Computed values

compound, symmetry, method, result
CuHTe, P-1, r²SCAN+rVV10, Cu-3d N(EF) per eV per Cu atom 0.15; H-1s N(EF) per eV per H atom 0.002; Te-5s N(EF) per eV per Te atom 0.015; Te-5p N(EF) per eV per Te atom 0.46
La3Zn2, P4/mmm, r2SCAN, ħω_p 3.34 eV; rms Fermi velocity ⟨v_F²⟩^(1/2) 3.64 ×10⁵ m/s; λ × ρ0 18.5 ×10⁻¹⁶ Ω m²; plasma frequency along the direction where it is lowest 1.61 eV; highest plasma frequency ωp in any direction 3.93 eV; product of bulk resistivity and mean free path (ρ0λ) along the optimal axis 13.6 ×10⁻¹⁶ Ω m²
K2Ag2US4, C2/m, r2SCAN, Ag–S nearest-neighbor distance 2.51 Å; U–S nearest-neighbor distance 2.76 Å; K–S nearest-neighbor distance 3.10 Å
Cs3RbZn2Cl8, P-3m1, r²SCAN+rVV10, Cs 5p orbital occupancy per atom 6.0; DOS-weighted average of E − E_VBM over occupied Cs 5p states -6.22 eV; Rb 4p orbital occupancy per atom 6.0; DOS-weighted average of E − E_VBM over occupied Rb 4p states -8.56 eV; Zn 3d orbital occupancy per atom 10; DOS-weighted average of E − E_VBM over occupied Zn 3d states -4.58 eV
Y3AlO6, Cmc21, r2SCAN, hole mass parallel to the c-axis 0.77 m0; effective hole mass parallel to b 8.4 m0; mh* along a 13 m0
Hf2PtAs, P2_1/m, r2SCAN, electronic density of states at the Fermi level N(EF) 0.38 per eV per atom
KMn(PO4)2, P-1, r²SCAN+U, electron band mass 1.70 m0
LaAuAl, Pnma, r2SCAN, "abs. cross section per particle volume (small sphere in water, 400–700 nm) 19 μm²/μm³; abs. cross section per particle volume (small sphere in water, 700–1350 nm) 5.9 μm²/μm³"
Ba6AlSb2, P-62m, r²SCAN+rVV10, modulus of rigidity (G) 7.3 GPa; E 19.7 GPa; Poisson's ratio 0.35; mass per unit volume 4.76 g/cm³; incompressibility K 22.5 GPa; universal elastic anisotropy index 7.4
NpPuO6Br2, C2/m, r2SCAN, Pu–O nearest-neighbor distance 1.73 Å; Np–O nearest-neighbor distance 1.87 Å; shortest Br–Br distance 2.85 Å
MnNi6Pt12, R-3, r2SCAN, net magnetization 0.71 Bohr magnetons per atom
Na2Cu2B12O21, C2/c, r2SCAN, elastic constant C46 5.0 GPa
CH4MoN2O4, P2/c, r²SCAN+rVV10, effective hole mass along a direction tilted 17° from the normal to the b–c plane 2.9 m0; effective hole mass parallel to b 4.5 m0; hole effective mass mh* at 17° from [001] 9.6 m0
C13H22O4, P-1, r²SCAN+rVV10, atomic volume 7.9 A^3/atom
Ba4GeN4, P-1, HSE06, theoretical band gap 2.11 eV
ZnCrSF5, P1, r²SCAN+U shifted to the HSE06 gap, theoretical absorption onset relative to the band gap 0.11 eV; photon energy hν at the 10 per micron onset of direct absorption 3.53 eV; direct-transition absorption coefficient α(589 nm) 0.00 per μm; maximum theoretical PV efficiency for a 0.5-micrometer-thick absorber (direct absorption only) 2.8 %